Computed values

Within r2SCAN meta-GGA, ordered NiGa0.5Al1.5 in P-4m2 is found to have a mean net atomic charge of Ni from Bader analysis of -2.56 e, a mean net atomic charge of Ga from Bader analysis of 0.03 e and a mean net atomic charge of Al from Bader analysis of 1.70 e. Within r2SCAN meta-GGA, Zn2Rh7Ca3 in R-3m is found to have a mean net atomic charge of Ca from Bader analysis of 1.37 e, a mean net atomic charge of Rh from Bader analysis of -0.65 e and a mean net atomic charge of Zn from Bader analysis of 0.23 e. Within r2SCAN meta-GGA, ZnAuBa3 in P2_1/m is found to have a mean net atomic charge of Ba from Bader analysis of 0.91 e, a mean net atomic charge of Au from Bader analysis of -1.73 e and a mean net atomic charge of Zn from Bader analysis of -1.00 e. PtV2TaN in P4/mmm was studied in r2SCAN meta-GGA, where its mean net atomic charge of Ta from Bader analysis equals 1.59 e, its mean net atomic charge of V from Bader analysis equals 1.19 e, its mean net atomic charge of Pt from Bader analysis equals -2.05 e and its mean net atomic charge of N from Bader analysis equals -1.91 e.